Simulation summary

r2SCAN+U run on Mn2VF8 (I-42m, No. 121) finished: formation energy relative to the convex hull = 86 meV/atom, density ρ = 4.21 g cm⁻³
DFT-r2SCAN run on Nb4AgSnC2 (P-6m2, No. 187) finished: elastic constant C11 = 276 GPa, elastic constant C12 = 110 GPa, elastic constant C13 = 120 GPa, elastic constant C33 = 255 GPa, elastic constant C44 = 53.7 GPa